When an O atom (bonded to 2 Ga at 1.85 to 1.86 Å and 1 In at 2.20 Å; 2.5 Å from the defect's centre; 2.4 Å into the amorphous InGaZnO4 from the interface) at an O vacancy with 2 N in place of 2 O beside it (charge +2; 1.1 Å into the amorphous InGaZnO4 from the interface) in a stack of a-SiO2/a-InGaZnO4 stack is calculated with HSE (remark: one small model of the interface; includes a wider rearrangement of the stack; an unsure alignment), the IAO atomic charge of oxygen in the electronic ground state is -0.80 e.
We ran HSE on an O atom (bonded to 1 H at 0.96 Å and 3 Ga at 1.95 to 2.22 Å; bonded to the added H; 3.2 Å into the β-Ga2O3 from the interface) at interstitial H (charge +1; 4.0 Å into the β-Ga2O3 from the interface) in a stack of amorphous Al2O3 on (-201) β-Ga2O3 (remark: one small model of the interface; the glass has partly ordered) and found that its IAO atomic charge of oxygen in the electronic ground state is -0.66 e.
When an O atom (bonded to 2 Ga at 1.83 to 2.12 Å and 2 Zn at 2.00 to 2.03 Å; 1.8 Å from the defect's centre; 3.8 Å into the amorphous InGaZnO4 from the interface) at an O vacancy (charge +2; 3.9 Å into the amorphous InGaZnO4 from the interface) in a stack of a-Al2O3/a-InGaZnO4 stack is calculated with HSE (remark: one small model of the interface; includes a wider rearrangement of the stack; an unsure alignment), the IAO atomic charge of oxygen in the electronic ground state is -1.01 e.
We ran HSE on an O atom (bonded to 3 Al at 1.77 to 1.79 Å; 1.7 Å from the defect's centre; 3.7 Å into the amorphous Al2O3 from the interface) at an O vacancy with added H (charge +3; 3.7 Å into the amorphous Al2O3 from the interface) in a stack of a-Al2O3/a-InGaZn4O7 stack (remark: one small model of the interface; includes a wider rearrangement of the stack; atoms move off their sites; the passivant doesn't stay bonded at the defect; a lower structure may be missing) and found that its IAO atomic charge of oxygen in the electronic ground state is -0.90 e.
When an O atom (bonded to 2 Si at 1.62 to 1.63 Å with an angle of 149°; 2.7 Å from the defect's centre; at the Si0.75Ge0.25/SiO2 interface at the channel's lower face) at a Si dangling bond (backed by two Ge and one O) with added CH3 (charge 0; 1.1 Å into the amorphous SiO2 from the Si0.75Ge0.25/SiO2 interface at the channel's lower face) in a stack of HfO2/SiO2 on strained Si0.75Ge0.25(001) with the in-plane lattice constant of Si is calculated with HSE (remark: one small model of the interface; the alloy is an ordered stand-in), the IAO atomic charge of oxygen in the electronic ground state is -0.90 e.
When an O atom (bonded to 2 Si at 1.63 to 1.64 Å with an angle of 130°; 0.2 Å from the defect's centre; 3.2 Å into the amorphous Si4O5N2 from the interface) at an N vacancy (charge 0; spin moment 1 μB; 3.0 Å into the amorphous Si4O5N2 from the interface) in a stack of Si4O5N2 on (001) silicon is calculated with HSE (remark: one small model of the interface; atoms move off their sites), the IAO atomic charge of oxygen in the electronic ground state is -0.92 e.
When an O atom (bonded to 2 Si at 1.62 Å with an angle of 147°; 3.4 Å from the defect's centre; 2.5 Å into the amorphous SiO2 from the Si/SiO2 interface at the channel's upper face) at a Si dangling bond (backed by two Si and one O) with added NH2 (charge 0; 0.2 Å into the amorphous SiO2 from the Si/SiO2 interface at the channel's upper face) in a stack of HfO2/SiO2/(001) Si heterostructure is calculated with HSE (remark: one small model of the interface), the IAO atomic charge of oxygen in the electronic ground state is -0.93 e.
When an O atom (bonded to 1 H at 0.96 Å, 1 Zn at 2.15 Å and 2 In at 2.24 to 2.35 Å; bonded to the added H; 4.9 Å into the amorphous InGaZnO4 from the interface) at a Ga vacancy with added 2 H (charge -1; 4.0 Å into the amorphous InGaZnO4 from the interface) in a stack of a-HfO2/a-InGaZnO4 stack is calculated with HSE (remark: one small model of the interface; includes a wider rearrangement of the stack; the passivant doesn't stay bonded at the defect), the IAO atomic charge of oxygen in the electronic ground state is -0.84 e.
When an O atom (bonded to 1 O at 1.46 Å and 2 Hf at 2.25 to 2.26 Å; 0.0 Å from the defect's centre; 1.5 Å into the amorphous HfO2 from the interface) at an O dangling bond (backed by three Hf) (charge +1; 1.5 Å into the amorphous HfO2 from the interface) in a stack of amorphous HfO2 on monolayer MoS2 is calculated with HSE06 on HSE06+D3(BJ) geometries (remark: one small model of the interface; the defect has rebonded away from its first site), the IAO atomic charge of oxygen in the electronic ground state is -0.45 e.
When an O atom (bonded to 3 Al at 1.76 to 1.90 Å; 2.8 Å from the defect's centre; 2.7 Å into the amorphous Al2O3 from the interface) at an O vacancy (charge +2; 4.2 Å into the amorphous Al2O3 from the interface) in a stack of a-ZrO2/a-Al2O3 stack is calculated with HSE (remark: one small model of the interface; includes a wider rearrangement of the stack), the IAO atomic charge of oxygen in the electronic ground state is -0.88 e.
When an O atom (bonded to 3 Si at 1.79 to 1.85 Å; 4.3 Å from the defect's centre; 4.5 Å into the amorphous SiO2 from the interface) at an O vacancy (charge +2; 5.5 Å into the amorphous SiO2 from the interface) in a stack of GaN(1-100) with an overlayer of SiO2 is calculated with HSE (remark: one small model of the interface), the IAO atomic charge of oxygen in the electronic ground state is -0.85 e.
We ran HSE on an O atom (bonded to 3 Hf at 2.08 to 2.21 Å; 2.4 Å from the defect's centre; 1.6 Å into the amorphous HfO2 from the interface) at an O vacancy (charge 0; 1.1 Å into the amorphous HfO2 from the interface) in a stack of amorphous HfO2 on amorphous InGa3Zn2O8 (remark: one small model of the interface) and found that its IAO atomic charge of oxygen in the electronic ground state is -0.81 e.